Simulation summary

At the RPBE level, Al₃AsSb₂ (Imm2, No. 44) shows a lowest optical phonon at the zone centre (negative if imaginary) of 69.06 cm⁻¹.